Calculated properties

With DFT-PBE, we obtain for CuNi2O3 (No. 12) a net magnetization of 0.1 μB/atom.

Calculations on a 2D slab of GeSSe (-2.4% in-plane uniaxial strain perpendicular to the shortest lattice vector) with DFT-r2SCAN (remark: doubtful) yield a valence band maximum below the vacuum level of 5.8 eV.

Calculations on ordered W0.25Mo0.75SSe (No. 156) ((0001)-plane biaxial strain: +1%) with r2SCAN+D3(BJ) yield an εzz (z normal to the (0001) plane) of -0.398 %.

Calculations on La2YLuO6 (No. 156) (uniaxial strain ε = +1% along [0001]) with DFT-PBE yield an electron effective mass m* of 1.10 mₑ.

With PBE+D3(BJ), we obtain for AgO2 (No. 63) a cell volume per atom of 12 Å3/atom.

Calculations on Pd5Al3 (No. 55) ((010)-plane biaxial strain: -1.5%) with DFT-PBEsol yield a calculated energy gap of 0.0 eV.

With DFT-PBE, we obtain for dinickel germanide (No. 62) ((100)-plane biaxial strain: -3%) a cell volume per atom of 12 Å3/atom.

Calculations on TiNi5 (F-43m) with MACE-MPA-0 (machine-learned potential) (remark: without LO-TO splitting) yield a top zone-centre optical mode of 395 cm^-1.

Calculations on Cu2ZnGeTe4 (I-42m) (-1.5% uniaxial strain along [001]) with DFT-PBEsol yield a cell volume per atom of 26 Å3/atom.

With DFT (LDA), we obtain for 1T-tin(IV) selenide (uniaxial strain ε = +1.5% along [11-20]) (remark: doubtful: the gap is so narrow that the bands may be crossed or inverted) a calculated energy gap of 0.0 eV. In experiments on unstrained SnSe2 (P-3m1), the band gap is 1.03 eV.

Calculations on rhombohedral indium monoselenide (uniaxial strain ε = +1% along [11-20]) with PBE+D3 yield a strain energy of 0.476 meV per atom and a tension-positive uniaxial stress of 0.505 GPa.

Calculations on TaWGe2Si2 (No. 12) with DFT (LDA) (remark: doubtful: the k-mesh, or the interpolation on it, may be too coarse) yield a near-Fermi-level density of states (DOS, window half-width ≈ 0.2 eV) of 0.238 states/eV per atom.